BaMg2Co (Cmcm)
functional: DFT-PBEsol
volume: 24.4 Å³ per atom

Bi2Se2ICl (P3m1), periodic 2/2 multilayer
functional: HSE06+D3(BJ)
calculated band gap: 1.38 eV